Simulation summary

crystal; symmetry; functional; result
Mn2Rh3Ge; P-3m1; r2SCAN meta-GGA; "nearest neighbours (Mn–Rh) 2.60 Å; nearest neighbours (Rh–Ge) 2.60 Å"
Hf7Co2Sn2; Imm2; r2SCAN meta-GGA; "interband ε2 (0.5 eV) 49; interband ε2 (0.75 eV) 35; interband ε2 (1 eV) 28; interband ε2 (1.25 eV) 24; interband ε2 (1.5 eV) 24; interband ε2 (2 eV) 19"